According to r2SCAN, a (110) slab of monoclinic PtIn intermetallic [C2/m] has a work function φ of 4.3 eV. At the r2SCAN level, a (20-3) slab of monoclinic BaN2 (barium nitride) [C2/c] shows a specific surface energy of 0.6 J/m2. At the r²SCAN+U level, orthorhombic SmCrO3 (remark: 4f levels left out) shows a calculated band-gap energy of 3.0 eV. At the r²SCAN+rVV10 level, monoclinic AgGaTeS [Cc] shows a magnetization M of 0.0 μB per atom. According to HSE06, Zn2SnSiN4 [Pmn21] has an atomic volume of 12 Å³/atom. At the r2SCAN level, the (100) surface of Fe4Pt [I4/m] shows a work function φ of 4.2 eV. According to r²SCAN+DMFT at 600 K with a fixed double counting, paramagnetic, tetragonal Mo3Si4 (molybdenum silicide) [I4/mmm] has an Eg (DMFT, paramagnetic) of 0.0 eV, a DMFT mass enhancement of 1.08, a DMFT Sommerfeld coefficient per mole of formula units of 4.0 mJ/(mol K²), an instantaneous local moment from dynamical mean-field theory of 1.705 μ_B and a DMFT persistent local moment of 0.00 μ_B. According to r²SCAN+U, gamma-Fe2WO6 has a rigidity modulus of 85 GPa and a Young's modulus (Y) of 224 GPa. At the r²SCAN+rVV10 level, NaAgCdS2 [P2/m] shows a mass per unit volume of 4.83 g/cm3, a decomposition energy ΔEd (compound minus competing phases) of 15 meV atom⁻¹ and a cohesive energy Ec of 3.11 eV/atom. At the r2SCAN level, a (10-10) slab of rhombohedral V3Ru4Si (vanadium ruthenium silicide) [R-3m] shows a work function φ of 4.2 eV. According to r2SCAN, tetragonal K2HgGeSe4 [I-42m] has a K0 of 24 GPa. At the r²SCAN+rVV10 level, rhombohedral SiAsTe3 [R-3] shows a heat of formation of -0.1 eV/atom.